Simulation summary

According to r²SCAN+rVV10, CdCu6Si in P-6m2 has an electronic DOS in a window of about ±0.2 eV centered on the Fermi energy of 0.298 states/eV per atom. At the DFT-PBEsol level, Ir2Cu2Pd in R-3m shows an electronic DOS in a window of about ±0.2 eV centered on the Fermi energy of 0.751 states/eV per atom, a G_VRH of 109.4 GPa, a Hill Young's modulus EH of 286.2 GPa, a C11 of 458.5 GPa, a C12 of 169.5 GPa and a C13 of 149.5 GPa. At the DFT-r2SCAN level, Ba2Au in I4/mmm shows an electronic DOS in a window of about ±0.2 eV centered on the Fermi energy of 0.835 states/eV per atom and an avg. Fermi velocity vF of 4.237 10⁵ m/s. At the DFT-PBEsol level, hcp In shows an electronic DOS in a window of about ±0.2 eV centered on the Fermi energy of 0.456 states/eV per atom, an avg. Fermi velocity vF of 14.05 10⁵ m/s, a G_VRH of 3.09 GPa, a Hill Young's modulus EH of 9.05 GPa, a C11 of 50.76 GPa and a C12 of 45.22 GPa. Experiment gives In (A6, I4/mmm) a shear modulus of 3.68 GPa. Experiment gives In (I4/mmm) a Young's modulus of 10.8 GPa (in tension). According to DFT (LDA), MgLaCu2 in R-3m has an electronic DOS in a window of about ±0.2 eV centered on the Fermi energy of 0.672 states/eV per atom and an avg. Fermi velocity vF of 4.696 10⁵ m/s. At the DFT-r2SCAN level, Au3Ag2 in C2/m (-1.2% equibiaxial strain in (001)) shows an electronic DOS in a window of about ±0.2 eV centered on the Fermi energy of 0.255 states/eV per atom, a strain energy of 1.545 meV per atom and a mean in-plane normal stress in the tension-positive convention of -1.225 GPa. According to SCAN+rVV10, RaAu2I6 in I4/mmm (remark: doubtful: the cell's symmetry or starting geometry may have kept it from a lower structure) has an electronic DOS in a window of about ±0.2 eV centered on the Fermi energy of 0.385 states/eV per atom. According to DFT-r2SCAN, SrCaPtAu in F-43m has an electronic DOS in a window of about ±0.2 eV centered on the Fermi energy of 0.485 states/eV per atom, an avg. Fermi velocity vF of 6.877 10⁵ m/s, a direction-averaged ωp of 5.555 eV and a ρ0λ averaged over transport directions of 13.08 10⁻¹⁶ Ω m². At the r²SCAN+D4 level, SrCdZn in P4/nmm shows an electronic DOS in a window of about ±0.2 eV centered on the Fermi energy of 0.636 states/eV per atom. According to DFT-HSE06, infinite-layer CaCuO2 (+1.6% equibiaxial strain in (110)) has an electronic DOS in a window of about ±0.2 eV centered on the Fermi energy of 0.140 states/eV per atom. At the DFT (LDA) level, TaIrPtNi in Pmmm shows an electronic DOS in a window of about ±0.2 eV centered on the Fermi energy of 0.282 states/eV per atom and an avg. Fermi velocity vF of 3.802 10⁵ m/s. According to vdW-DF-cx, SrGa3Al4 in P4/mmm has an electronic DOS in a window of about ±0.2 eV centered on the Fermi energy of 0.238 states/eV per atom. At the DFT-r2SCAN level, ε-TaN in P-62m (+1.6% equibiaxial strain in (0001)) shows an electronic DOS in a window of about ±0.2 eV centered on the Fermi energy of 0.089 states/eV per atom and a mean in-plane normal stress in the tension-positive convention of 10.88 GPa. According to DFT (LDA), HfPd2P2 in P-3m1 has an electronic DOS in a window of about ±0.2 eV centered on the Fermi energy of 0.591 states/eV per atom. According to r²SCAN+SOC, Ta8Pd in I4/mmm (at a pressure of 3 GPa) has an electronic DOS in a window of about ±0.2 eV centered on the Fermi energy of 0.722 states/eV per atom. At the rVV10 level, SnSeTe in P-3m1 shows an electronic DOS in a window of about ±0.2 eV centered on the Fermi energy of 0.640 states/eV per atom. According to DFT-r2SCAN, Y2ZrScP2 in Immm has an electronic DOS in a window of about ±0.2 eV centered on the Fermi energy of 1.054 states/eV per atom. At the r²SCAN+rVV10 level, MnNi4Ga3 in R-3m shows an electronic DOS in a window of about ±0.2 eV centered on the Fermi energy of 0.470 states/eV per atom, a spin polarisation in the vicinity of the Fermi level of -25.60 % and a maximum local spin moment of 3.778 Bohr magnetons. At the BLYP level, W2Ta in Cmmm shows an electronic DOS in a window of about ±0.2 eV centered on the Fermi energy of 0.435 states/eV per atom. At the WC level, NbCuB in P-62m shows an electronic DOS in a window of about ±0.2 eV centered on the Fermi energy of 0.467 states/eV per atom. According to DFT-r2SCAN, Sc2BiSe in R-3m has an electronic DOS in a window of about ±0.2 eV centered on the Fermi energy of 0.516 states/eV per atom and an avg. Fermi velocity vF of 4.381 10⁵ m/s. At the rev-vdW-DF2 level, MoSi2-type Ti2Pd in I4/mmm (-2.25% [100] uniaxial strain) shows an electronic DOS in a window of about ±0.2 eV centered on the Fermi energy of 0.688 states/eV per atom, an avg. Fermi velocity vF of 3.831 10⁵ m/s, a strain energy of 4.121 meV per atom and a uniaxial stress σ (positive in tension) of -3.228 GPa. At the r²SCAN+D3(BJ) level, HfZrSe2Te2 in C2/m (-2.4% biaxial strain in (100), no Poisson relaxation) shows an electronic DOS in a window of about ±0.2 eV centered on the Fermi energy of 0.138 states/eV per atom, a strain energy of 11.87 meV per atom and a mean in-plane normal stress in the tension-positive convention of -2.834 GPa. According to r²SCAN+rVV10, ZrTi2Te6 in P-31m has an electronic DOS in a window of about ±0.2 eV centered on the Fermi energy of 0.396 states/eV per atom.